Calculated properties

Within r2SCAN+rVV10, cubic TaN(100) on an Er2O2Se(01-11) substrate (remark: this method failed a lab check: work of separation) is found to have a work of separation (WoS) of 1.30 J/m².
Within r2SCAN+rVV10, bilayer NiTe2 is found to have a normal stiffness of 94.1 GPa/nm, an interlayer sliding stiffness of 12.7 GPa/nm and a van der Waals gap (nucleus to nucleus) of 2.77 Å.